First-principles data

| formula | symmetry | functional | remark | E$_{mix}$ (ref. LiGeNO and LiZrNO, both Pmmn) [meV/atom] |
|---|---|---|---|---|
| Ge1 Li2 N2 O2 Zr1 | Pmm2, No. 25 | DFT-PBEsol | doubtful: the cell and its end members may not have kept one structure | 114.7 |